Formula & Method & Remark & Result \\
\hline
lone Ir ad-atom directly on AlN(10-10), with no layer in between & r2SCAN+rVV10 & - & nearest-neighbor N distance at the lowest-energy site 2.06 Å; height above the topmost atom of the clean surface at the most stable adsorption site 1.50 Å; net Bader charge at the lowest-energy adsorption site -0.53 e; absolute Hirshfeld spin moment of the adatom at its most stable site 0.85 μ_B \\
a single Cu adatom on θ-TaN(0001), with a full layer of NH in the places of the next N & rev-vdW-DF2 & an idealized termination & shortest interatomic distance to N at the top of the lowest hopping barrier 2.12 Å; h$_{TS}$ of the easiest hop (zero at the clean surface's outermost atom) 0.29 Å; Bader charge at the transition state of the lowest-barrier hop 0.41 e; Hirshfeld spin moment (absolute value) of the diffusing adatom at the top of the lowest hopping barrier 0.00 μ_B \\
lone B ad-atom directly on TiN(100), with no layer in between & r2SCAN+rVV10 & - & nearest-neighbor N distance at the lowest-energy site 1.39 Å; height above the topmost atom of the clean surface at the most stable adsorption site 1.21 Å; net Bader charge at the lowest-energy adsorption site 0.31 e; absolute Hirshfeld spin moment of the adatom at its most stable site 0.00 μ_B \\